Compound  System  Method  Remark  Binding energy (positive if bound) relative to a free H atom (charge 0 before and after) [eV]  Binding energy (positive if bound) relative to a free H atom (Fermi level at the VBM of 3C-SiC) [eV]  Binding energy (positive if bound) relative to a free H atom (Fermi level at mid-gap of 3C-SiC) [eV]  Binding energy (positive if bound) relative to a free H atom (Fermi level at the CBM of 3C-SiC) [eV]
Si dangling bond (backed by two C and one O) with added H near the interface of SiO2 on 3C-SiC(001)  0.8 Å into the 3C-SiC from interface 1  HISS  one site in one model; a lower structure may be missing; the same calculation in HSE06 missed its lab check  3.55  1.55  2.92  3.55